When Na3ScF6 in P21/c (+1% biaxial strain in the (001) plane) is calculated with DFT-PBEsol, the computed energy gap is 6.8 eV. We ran DFT-PBEsol on AgPt in P-6m2 (on the lattice of AgAl) and found that its computed energy gap is 0.0 eV.